We ran GGA-PBEsol on YZr2Sn [Cmcm] and found that its magnetic moment is 0.00 μB/atom.
When LiInTeS [I2$_1$2$_1$2$_1$] is calculated with r2SCAN+rVV10, the magnetic moment is 0.00 μB/atom.
We ran r²SCAN on Mg$_3$Pd$_3$Zn$_2$ [Immm] and found that its magnetic moment is 0.00 μB/atom.
When Cu3VS4 [I-42m] is calculated with r2SCAN+rVV10, the magnetic moment is 0.00 μB/atom.
When Sc4TlAl [P-6m2] is calculated with r²SCAN, the magnetic moment is 0.30 μB/atom.
We ran HSE on SrAl$_2$O$_4$ [Pnma] and found that its magnetic moment is 0.00 μB/atom.
When TiMnFe$_4$ [P$\bar{3}$m1] is calculated with r²SCAN, the magnetic moment is 1.94 μB/atom.
We ran GGA-PBEsol on Zr$_2$Si [I4/mcm] and found that its magnetic moment is 0.00 μB/atom.
We ran r²SCAN on WSi [P2$_1$3] and found that its magnetic moment is 0.00 μB/atom.
We ran r²SCAN on Ho$_6$Pd$_2$In [Immm] (remark: 4f moments left out) and found that its magnetic moment is 0.00 μB/atom.
When YInO3 [P63cm] is calculated with r2SCAN+rVV10, the magnetic moment is 0.00 μB/atom.
We ran r²SCAN on SrInP [P4/nmm] and found that its magnetic moment is 0.00 μB/atom.
When Eu$_4$Bi$_2$O [I4/mmm] is calculated with r²SCAN (remark: the magnetic order is undecided), the magnetic moment is 4.00 μB/atom.
We ran r2SCAN+rVV10 on NaAlMo$_2$O$_8$ [C2/c] and found that its magnetic moment is 0.00 μB/atom.
We ran r²SCAN on Ca$_3$MgO [Pm$\bar{3}$m] and found that its magnetic moment is 0.00 μB/atom.
When CuGeAsTe [R3m] is calculated with r2SCAN+rVV10, the magnetic moment is 0.00 μB/atom.